First-principles data

SevenNet-l3i5 (machine-learned potential) gives tetragonal AlTaCo₆ (P4/mmm) an enthalpy of formation of -0.29 eV per atom.
PBE+U predicts that Rb2KFeF5 (P4/mbm) has an enthalpy of formation of -2.76 eV per atom.